DFT results

With r2SCAN+rVV10 with HSE06 band edges, we obtain for a substitutional Li impurity at the Hg site (Li_Hg) in HgCd3S4 (P-43m) (in the growth that favours it most) a defect formation enthalpy with the Fermi energy at midgap of 0.40 eV.
Calculations on Sc2CuAu(111) (Fm-3m) (Cu-terminated, with Sc beneath) with r²SCAN yield an electron work function of 3.5 eV.